Simulation summary

Hf3CrN4 (C2/m)
functional: PBEsol
mean distance from the Hf site to its 6 nearest neighbours: 2.213 Å